Calculated properties

With TPSS, we obtain for Al2TeSe (space group R3m) an electron band mass of 0.38 m₀. With SCAN, we obtain for Na2BiSbO6 (space group R3) an electron band mass of 0.44 m₀. With LDA, we obtain for GeSi7 (space group R3m) (-2% biaxial strain in the (0001) plane) (remark: doubtful: the gap is so narrow that the bands may be inverted) an electron band mass of 0.27 m₀. Calculations on Ge$_2$ZrTiO$_6$ (space group Pmm2, orthorhombic) with PBEsol yield an electron band mass of 0.44 m₀. With PBE, we obtain for GaPO$_4$ (gallium(III) phosphate) (space group I-4, tetragonal) an electron band mass of 0.58 m₀. Calculations on MgSiAs$_2$O$_8$ (space group Amm2, orthorhombic) (uniaxially strained by +1% along [010]) with PBEsol yield an electron band mass of 0.39 m₀. Calculations on a freestanding sheet of Sb$_2$SeTe$_2$ (+0.75% uniaxial strain along the shortest lattice vector) with WC yield an electron band mass of 0.10 m₀. With LDA, we obtain for ordered Mg$_{0.75}$Cd$_{0.25}$O (space group Cm, monoclinic) (under 2 GPa pressure) an electron band mass of 0.28 m₀. With r2SCAN, we obtain for vacancy-ordered double perovskite Cs2SnCl6 (space group Fm-3m) an electron band mass of 0.61 m₀. Calculations on CdPbO2 (space group P4mm) (at 4.5 GPa) with GLLB-SC yield an electron band mass of 0.68 m₀. Calculations on Hg$_2$ZnTe$_3$ (space group C2, monoclinic) (uniaxially strained by +0.5% along [100]) with PBE yield an electron band mass of 0.23 m₀. Calculations on CsRbSiBrI5 (space group Imm2) with r2SCAN yield an electron band mass of 0.33 m₀. Calculations on CaSe$_2$ (space group I4/mmm, tetragonal) with r2SCAN yield an electron band mass of 0.36 m₀. Calculations on Cd$_5$SnS$_5$Se (space group P3m1, trigonal) (under 0.5 GPa pressure) with r2SCAN yield an electron band mass of 0.28 m₀. With GFN1-xTB (tight binding), we obtain for B$_2$PN (space group P-4m2, tetragonal) (-2.4% biaxial strain parallel to (001), zero out-of-plane strain) (remark: doubtful) an electron band mass of 0.60 m₀. Calculations on Mg$_6$CdZnO$_8$ (space group C2/m, monoclinic) (uniaxially strained by +2.25% along [100]) with vdW-DF yield an electron band mass of 0.33 m₀. With r2SCAN, we obtain for ScNiAs (space group F-43m, cubic) an electron band mass of 1.01 m₀. With r2SCAN, we obtain for Ga$_2$Al$_2$SbPAs$_2$ (space group Aem2, orthorhombic) (-4.5% biaxial strain parallel to (010)) an electron band mass of 0.18 m₀. Calculations on Hf$_2$ZrTiO$_8$ (space group P2, monoclinic) with PBE yield an electron band mass of 0.96 m₀. Calculations on Sc$_4$N$_3$F$_3$ (space group C2, monoclinic) (uniaxially strained by -1% along [100]) with PBE yield an electron band mass of 1.95 m₀. Calculations on c-zirconium(IV) oxide with LDA yield an electron band mass of 0.75 m₀. With PBEsol, we obtain for Zr2N2S (space group P63/mmc) (+2.25% shear strain between [1-100] and [11-20]) an electron band mass of 0.42 m₀. With PBE, we obtain for Mg7S3Se2Te2 (space group Imm2) an electron band mass of 0.22 m₀. Calculations on CsKAgSbCl$_6$ (space group F-43m, cubic) with PBE yield an electron band mass of 0.35 m₀. Calculations on antifluorite dilithium oxide (under 3 GPa pressure) with r2SCAN yield an electron band mass of 0.50 m₀. Calculations on hexagonal tungstia (space group P6/mmm, hexagonal) (under +3% shear between [11-20] and [1-100]) with PBE yield an electron band mass of 0.26 m₀. As measured, unstrained WO3 (P21/c) has an electron mass of 0.9 m_e (298 K, approximate value). Calculations on ordered W$_{0.5}$Mo$_{0.5}$Te$_2$ (space group Pmmn, orthorhombic) (uniaxially strained by +0.75% along [001]) with PBE (remark: doubtful) yield an electron band mass of 0.57 m₀. Calculations on ordered CdS$_{0.8}$Se$_{0.2}$ (space group R3m, rhombohedral) with mBJ yield an electron band mass of 0.23 m₀. Calculations on Li$_2$Pt$_4$BiAsO$_8$ (space group P4mm, tetragonal) with PW91 yield an electron band mass of 0.41 m₀. Calculations on ordered GaP$_{0.5}$As$_{0.5}$ (space group Pm, monoclinic) (+2.4% biaxial strain parallel to (010)) with PBE (remark: doubtful: the gap is so narrow that the bands may be inverted) yield an electron band mass of 0.03 m₀. With PBE, we obtain for Ge$_2$COS (space group Cc, monoclinic) (+0.75% biaxial strain parallel to (001)) an electron band mass of 0.37 m₀. With PBE, we obtain for Sb2FeGaO6 (space group R3) (-1% biaxial strain in the (0001) plane) an electron band mass of 6.18 m₀.